Simulation summary

[r2SCAN+U] CoPO4 (space group P2_1/c): mean electron mass = 8.30 m_e
[DFT (r2SCAN)] La2ZnO4 (space group C2/m): mean electron mass = 0.59 m_e
[r2SCAN+rVV10] PuI2Br (space group Immm): mean electron mass = 6.00 m_e
[DFT (r2SCAN)] CsAlSiO4 (space group Pna2_1): mean electron mass = 0.44 m_e
[DFT (r2SCAN)] Ca3HgF8 (space group Pm-3m): mean electron mass = 0.71 m_e
[DFT (r2SCAN)] Na2Be2F7 (space group C2/m): mean electron mass = 6.40 m_e
[DFT (r2SCAN)] NaMnP (space group P4/nmm): mean electron mass = 1.50 m_e
[r2SCAN+rVV10] RbNaTe (space group P4/nmm): mean electron mass = 0.25 m_e
[DFT (r2SCAN)] Cs2Mo3O9(TeO3) (space group P6_3): mean electron mass = 3.40 m_e
[r2SCAN+U+rVV10] NaHg2MnCl8 (space group P-1): mean electron mass = 3.40 m_e
[DFT (r2SCAN)] HgCdGeO4 (space group Cmcm): mean electron mass = 0.27 m_e
[DFT (r2SCAN)] Sr6MnN5 (space group P6_3/mcm): mean electron mass = 4.40 m_e
[r2SCAN+rVV10] KNaTeCl6 (space group P312): mean electron mass = 2.00 m_e
[r2SCAN+rVV10] CsBaZnBr5 (space group C2/c): mean electron mass = 0.44 m_e
[DFT (r2SCAN)] LiAgCuF6 (space group C2/c): mean electron mass = 3.10 m_e
[r2SCAN+U] Rb2CuFeCl6 (space group Fm-3m): mean electron mass = 0.93 m_e
[DFT (r2SCAN)] Am2ReO5 (space group I4/m): mean electron mass = 1.40 m_e
[r2SCAN+rVV10] Cs2EuBr2Cl2 (space group I4/mmm): mean electron mass = 0.53 m_e
[r2SCAN+rVV10] BaLaAgTe2S (space group Cmcm): mean electron mass = 0.57 m_e
[r2SCAN+rVV10] AlHBr4 (space group C2/c): mean electron mass = 1.70 m_e
[r2SCAN+rVV10] CeZrSe4 (space group C2/m): mean electron mass = 14.00 m_e
[r2SCAN+U+rVV10] CoMoSeO6 (space group P2_12_12): mean electron mass = 2.70 m_e
[r2SCAN+rVV10] β-InSe: mean electron mass = 0.13 m_e; vs measured: InSe (phase not stated): electron mass = 0.143 m_e
[r2SCAN+rVV10] AgPuBr6 (space group C2/m): mean electron mass = 9.10 m_e